At the r2SCAN+rVV10 level, RbNa2Te2 [P2_1/m, no. 11] shows an optical dielectric constant (real part, 633 nm) of 4.4 and an imaginary dielectric function ε2(633 nm) of 0.20.